DFT results

| Crystal | Space group | Functional | Result | lab value |
|---|---|---|---|---|
| BeLiP | P4/nmm, No. 129 | r²SCAN+rVV10 | crystal density 2.01 g cm⁻³; formation energy ΔE_cp relative to the most competing phases -127 meV atom⁻¹; cohesive energy 3.68 eV per atom | density 1.98 g/cm³ (anti-PbFCl type) |
| TaPt3 | P63/mmc | GGA-PBE | crystal density 19.97 g cm⁻³; formation energy ΔE_cp relative to the most competing phases 23 meV atom⁻¹; cohesive energy 6.88 eV per atom; density of states at the Fermi energy 0.49 per eV per atom | - |
| BaGeZn | P6_3/mmc, No. 194 | GGA-PBE | crystal density 5.41 g cm⁻³; formation energy ΔE_cp relative to the most competing phases -52 meV atom⁻¹; cohesive energy 2.75 eV per atom; density of states at the Fermi energy 0.22 per eV per atom | - |
| Cr2O6Sn | P4_2/mnm, No. 136 | r²SCAN | crystal density 5.71 g cm⁻³; formation energy ΔE_cp relative to the most competing phases 74 meV atom⁻¹; cohesive energy 5.04 eV per atom; density of states at the Fermi energy 0.10 per eV per atom | - |